First-principles data

| Formula | System | Functional | d(C_ads–Mo_surf), shortest [Å] | Largest Mo-C bond length inside the adsorbate [Å] | Longest C-C bond length in the adsorbate [Å] |
|---|---|---|---|---|---|
| adsorbed Mo(C6H6)2 on Mo(110) with preadsorbed O at 9.1 atoms/nm² | surface cell area 1.75 nm² | rev-vdW-DF2 | 2.32 | 2.34 | 1.49 |